Computed values

Within HSE06 hybrid DFT, a Mg-for-Hf substitution next to a Mg-for-Hf substitution in HfO₂ in Pca2₁, no. 29 (charge -1, spin 1/2, about C1 symmetry, nucleus: Hf with 7 O at 2.06 to 2.28 Å, 4.14 Å from the atom with the most spin) (remark: this charge is never the stable one; the electron may be partly the host's own) is found to have a local spin population from Voronoi analysis of 0.000 electrons.
Within PBEsol on HSE06 geometries, a Cr-for-Si substitution in 3C-SiC in F4̄3m, no. 216 (3C polytype, charge +1, spin 1/2, about D2d symmetry, nucleus: Si with 4 C at 1.88 to 1.92 Å, 3.09 Å from the atom with the most spin, mean of 4 alike) is found to have a local spin population from Voronoi analysis of -0.001 electrons.